Simulation summary

InAl3N2As2 (P3m1)
functional: PBEsol+D3(BJ)
N(E) within ~0.2 eV of E_F: 0.075 states/eV per atom

TaWSe3Te (P3m1)
functional: LDA
N(E) within ~0.2 eV of E_F: 0.678 states/eV per atom

TiPtSe3Te (P3m1), lattice parameters set to HfPtSe3Te values
functional: rVV10
N(E) within ~0.2 eV of E_F: 0.528 states/eV per atom

Sn3Se4Te2 (P-3m1), -1.6% uniaxial strain along [11-20]
functional: r2SCAN+D3(BJ)+SOC
N(E) within ~0.2 eV of E_F: 0.167 states/eV per atom

Cu2SnTe3 (Imm2), -0.8% biaxial strain in the (001) plane
functional: r2SCAN-L
N(E) within ~0.2 eV of E_F: 0.108 states/eV per atom

AgIr7 (P4/mmm)
functional: OFR2
N(E) within ~0.2 eV of E_F: 0.873 states/eV per atom

NbZrCN (R3m)
functional: PBEsol+SOC
N(E) within ~0.2 eV of E_F: 0.337 states/eV per atom
mean magnitude of the group velocity on the Fermi surface: 6.546 10⁵ m/s

V5Ge (Cmmm), lattice parameters set to Nb5Ge values
functional: PBEsol
N(E) within ~0.2 eV of E_F: 1.249 states/eV per atom
intraband plasma frequency ω_p (isotropic average): 2.438 eV
bulk resistivity × MFP, directional mean: 17.73 10⁻¹⁶ Ω m²

NbAl2Mn3 (P4/mmm), on the lattice of HfAl2Mn3
functional: rMS-RPBEl
N(E) within ~0.2 eV of E_F: 0.700 states/eV per atom
spin polarization ratio near the Fermi energy: -10.20 %
largest single-site spin moment (m_max): 3.464 Bohr magnetons

LaNiPdAs2 (I-4m2), biaxial ε_∥ = +0.5%, (110) plane
functional: LDA
N(E) within ~0.2 eV of E_F: 0.392 states/eV per atom

Ni2CuAl (P4/mmm)
functional: MS-B86bl
N(E) within ~0.2 eV of E_F: 0.277 states/eV per atom
mean magnitude of the group velocity on the Fermi surface: 4.175 10⁵ m/s

HfTiZr6 (Cmmm), lattice parameters set to HfTiNb6 values
functional: SOGGA
N(E) within ~0.2 eV of E_F: 1.206 states/eV per atom

NbCu2 (P6/mmm)
functional: PBEsol
N(E) within ~0.2 eV of E_F: 0.319 states/eV per atom
mean magnitude of the group velocity on the Fermi surface: 5.114 10⁵ m/s
Hill-averaged shear modulus G_H: 90.33 GPa
polycrystalline Young's modulus (Hill): 233.1 GPa
elastic stiffness coefficient c11: 332.5 GPa
elastic stiffness coefficient c12: 119.9 GPa

Nb2GaAl3 (R-3m), on the lattice of Hf2GaAl3
functional: LDA
N(E) within ~0.2 eV of E_F: 0.654 states/eV per atom

NbVAu2 (P4/mmm), biaxial ε_∥ = -1.5%, (110) plane
functional: optPBE-vdW
N(E) within ~0.2 eV of E_F: 1.156 states/eV per atom
mean magnitude of the group velocity on the Fermi surface: 3.132 10⁵ m/s

HfPt2 (I4/mmm)
functional: HSEsol
N(E) within ~0.2 eV of E_F: 0.419 states/eV per atom
mean magnitude of the group velocity on the Fermi surface: 5.367 10⁵ m/s